DFT results

[r²SCAN] MgSe (R3m), +1.6% uniaxial strain along [1-100], other dimensions held (remark: without LO-TO splitting): highest optical phonon frequency at Γ = 311 cm⁻¹
[SevenNet-0 (machine-learned potential)] C15 NbCo2, +1% uniaxial strain along [111] (remark: without LO-TO splitting): highest optical phonon frequency at Γ = 297 cm⁻¹
[PET-OMat-S+D3(BJ) (machine-learned potential)] InGaSe2I2 (Cm), -1.5% biaxial strain in the (010) plane (remark: without LO-TO splitting): highest optical phonon frequency at Γ = 249 cm⁻¹
[GGA-PBEsol] CaYAuAg (F-43m) (remark: without LO-TO splitting): highest optical phonon frequency at Γ = 200 cm⁻¹
[HSEsol] β-NiAl, +2.25% shear strain between [001] and [110] (remark: without LO-TO splitting): highest optical phonon frequency at Γ = 316 cm⁻¹
[HSE12s+SOC] VPt (P4/mmm), +2% biaxial strain in the (001) plane, other dimensions held (remark: without LO-TO splitting): highest optical phonon frequency at Γ = 232 cm⁻¹
[GGA-PBEsol] Na2Li2CaP2 (R-3m), -1.6% uniaxial strain along [1-100] (remark: without LO-TO splitting): highest optical phonon frequency at Γ = 430 cm⁻¹
[GGA-PBEsol] Mg4La (I4/m) (remark: without LO-TO splitting): highest optical phonon frequency at Γ = 297 cm⁻¹
[HISS] AlHf2Ti (P4/mmm), on the lattice of HgHf2Ti (remark: without LO-TO splitting): highest optical phonon frequency at Γ = 256 cm⁻¹
[DFT-LDA] SnGe (P3m1), at 4.5 GPa (remark: without LO-TO splitting): highest optical phonon frequency at Γ = 258 cm⁻¹
[GGA-PBEsol] Ba2Sc2O5 (P4/mmm) (remark: without LO-TO splitting): highest optical phonon frequency at Γ = 743 cm⁻¹
[r²SCAN] Cs2TiSe3 (Cmcm), +2% biaxial strain in the (010) plane, other dimensions held (remark: without LO-TO splitting): highest optical phonon frequency at Γ = 353 cm⁻¹
[GGA-PBEsol] beta1-Cu3Al (Fm-3m) (remark: without LO-TO splitting): highest optical phonon frequency at Γ = 298 cm⁻¹
[EAM (force field)] Zr2Co2Ag (Immm), -1.5% biaxial strain in the (001) plane (remark: doubtful: it relaxed to a cell whose proportions differ from the given one's by over 8%; without LO-TO splitting): highest optical phonon frequency at Γ = 309 cm⁻¹
[DFT-LDA] Ge2Se3 (R-3) (remark: without LO-TO splitting): highest optical phonon frequency at Γ = 204 cm⁻¹
[r²SCAN] YLu5WO12 (P1) (remark: without LO-TO splitting): highest optical phonon frequency at Γ = 805 cm⁻¹
[r²SCAN] LaCo2B2 (I4/mmm) (remark: without LO-TO splitting): highest optical phonon frequency at Γ = 607 cm⁻¹
[GGA-PBEsol] Hf2WAg (P4/mmm) (remark: without LO-TO splitting): highest optical phonon frequency at Γ = 169 cm⁻¹
[GGA-PBEsol] Sb3GaP4 (P3m1), on the lattice of In3GaP4 (remark: without LO-TO splitting): highest optical phonon frequency at Γ = 344 cm⁻¹
[DFT-LDA] MoCo3 (Pm-3m) (remark: without LO-TO splitting): highest optical phonon frequency at Γ = 257 cm⁻¹
[r²SCAN] Pd3SnSe5 (R3) (remark: without LO-TO splitting): highest optical phonon frequency at Γ = 207 cm⁻¹
[GGA-PBEsol] Mg2SnO4 (Imma) (remark: without LO-TO splitting): highest optical phonon frequency at Γ = 711 cm⁻¹
[PET-OMat-S (machine-learned potential)] MoMgZn2 (P4/mmm) (remark: without LO-TO splitting): highest optical phonon frequency at Γ = 233 cm⁻¹
[HSE] MgCdZn2S4 (P-42m), +2% biaxial strain in the (001) plane, other dimensions held (remark: without LO-TO splitting): highest optical phonon frequency at Γ = 325 cm⁻¹
[HSE] In2GaBi3 (Cm) (remark: without LO-TO splitting): highest optical phonon frequency at Γ = 118 cm⁻¹
[rVV10] SBr (Aea2), at 2 GPa (remark: doubtful: it relaxed to a cell whose proportions differ from the given one's by over 8%; without LO-TO splitting): highest optical phonon frequency at Γ = 528 cm⁻¹
[r²SCAN] CrB-type YGe (Cmcm), -1.2% uniaxial strain along [100] (remark: without LO-TO splitting): highest optical phonon frequency at Γ = 210 cm⁻¹
[GGA-PBEsol] NbMo2C2 (R-3m) (remark: without LO-TO splitting): highest optical phonon frequency at Γ = 660 cm⁻¹
[PET-OMat-S (machine-learned potential)] Ru3PtNi2 (P3m1) (remark: without LO-TO splitting): highest optical phonon frequency at Γ = 274 cm⁻¹
[GGA-PBEsol] Ge4SnSSe4 (R3m) (remark: without LO-TO splitting): highest optical phonon frequency at Γ = 229 cm⁻¹
[HSE] CsCu3S2 (C2/m) (remark: without LO-TO splitting): highest optical phonon frequency at Γ = 313 cm⁻¹
[MACE-MPA-0 (machine-learned potential)] Na2TaNbO6 (Imm2) (remark: without LO-TO splitting): highest optical phonon frequency at Γ = 927 cm⁻¹